DFT results

1. Cd2Mg (space group P-62m, no. 189), spin polarization neglected: r2SCAN D_calc 6.51 g/cm³, cohesive energy per atom 1.33 eV/atom, density of states at the Fermi energy 0.31 per eV per atom
2. GaRbF3 (space group Fm-3m, no. 225): HSE06 calculated direct band gap 5.41 eV
3. BiKTe2 (space group R-3m, no. 166): PBE cell volume per atom 38.0 Å³ per atom
4. PbTlRbO2 (space group C2/m, no. 12): r2SCAN+rVV10 total magnetic moment per atom 0.00 μB per atom
5. WLiCs2Cl6 (space group Fm-3m, no. 225): r2SCAN+rVV10 total magnetic moment per atom 0.00 μB per atom
6. FeV2B6 (space group R-3m, no. 166): r2SCAN D_calc 5.24 g/cm³, energy relative to the most stable decomposition products 63 meV/atom, cohesive energy per atom 6.20 eV/atom, density of states at the Fermi energy 0.24 per eV per atom
7. Cs2NbVBr6 (space group P-3m1): HSE06 calculated direct band gap 2.83 eV
8. HSI (space group P21, no. 4): r2SCAN+rVV10 cell volume per atom 24.0 Å³ per atom
9. half-Heusler lithium zinc antimonide: HSE06 calculated direct band gap 1.52 eV, D_calc 5.22 g/cm³ [measured: LiZnSb (GaGeLi type, P63mc): density 5.222 g/cm³]
10. PdRb2F5 (space group P4/mmm, no. 123): HSE06 formation enthalpy -2.23 eV/atom
11. molysite (iron(III) chloride) (space group R-3, no. 148): r2SCAN calculated electronic band gap 1.39 eV
12. silver(II) sulfate (space group P-1, no. 2): r2SCAN formation enthalpy -1.01 eV/atom